DFT results

| crystal | symmetry | system | method | computed electronic band gap [eV] |
|---|---|---|---|---|
| Zr0.758Sn0.242Se2 | P-3m1 | random substitutional alloy | HSE | 0.82 |